DFT results

crystal	theory	result
tetragonal Th₂N₂Te(101)/t-ZrO₂(101)	r2SCAN+rVV10	work of separation (WoS) 0.902 J/m2; closest atomic contact across the interface 2.02 Å; interface dipole barrier -1.63 eV
Fm-3m CoSi2(110) on Fm-3m HoAs(100)	r2SCAN+rVV10	work of separation (WoS) 1.64 J/m2; closest atomic contact across the interface 2.50 Å; contact potential Vc 0.968 eV
C2/c ZnSiO3(010) on P63/mmc MoTe2(0001), fit 2	r2SCAN+rVV10	work of separation (WoS) 0.308 J/m2; closest atomic contact across the interface 2.89 Å; interface dipole barrier 0.435 eV
h-YInO₃(10-10)/cuprite Cu₂O(110)	r2SCAN+rVV10	work of separation (WoS) 1.60 J/m2; closest atomic contact across the interface 1.84 Å; interface dipole barrier -0.540 eV